Sn$_{2}$IrLa$_{6}$ (10-10) surface (space group P-62m, no. 189), 22.0 Å film / vdW-DF-cx / work function φ 1.8 eV
WTa$_{2}$, slab model of the (110) surface, about 9 Å thick ({611} on the underlying cubic axes), with Mo for the outermost W / HSE06 hybrid DFT / work function φ 3.5 eV
Mn$_{4}$ScP$_{2}$ (0 0 1) surface (space group P4$_{2}$/mnm, no. 136), 9.1 Å film / DFT-LDA (remark: doubtful) / work function φ 4.3 eV
CoPtNiAl (space group R3m), (11-20) surface, 8.1 Å film / DFT (PBEsol) / work function φ 4.7 eV
Ni$_{2}$CoTe$_{2}$ (0 1 0) surface (space group Ibam, no. 72), 15.5 Å film / HISS / work function φ 4.7 eV
ZrY$_{2}$As$_{3}$ (1 1 0) surface (space group I4/mmm, no. 139), 11.2 Å film / r2SCAN meta-GGA / work function φ 3.5 eV
AgZr$_{5}$ (1 0 1) surface (space group P4/mmm, no. 123), 9.2 Å film / HSE06 hybrid DFT / work function φ 3.4 eV
AlGaAu$_{2}$Ba (1 0 0) surface (space group I-4m2, no. 119), 8.9 Å film / SG4 / work function φ 3.3 eV
GaRuO$_{4}$, slab model of the (001) surface, about 8 Å thick ({101} on the underlying tetragonal axes) / DFT (PBEsol) / work function φ 5.9 eV
Zn$_{3}$HfMg$_{2}$, slab model of the (101) surface, about 12 Å thick ({310} on the underlying cubic axes) / DFT (PBEsol) / work function φ 4.0 eV
Mn3N (space group P-6m2), (11-20) surface, 3.8 Å film / r2SCAN meta-GGA (remark: doubtful) / work function φ 3.6 eV
Zn$_{4}$Au$_{2}$Zr$_{3}$ (0 0 1) surface (space group C2/m, no. 12), 21.0 Å film / r²SCAN+SOC / work function φ 4.2 eV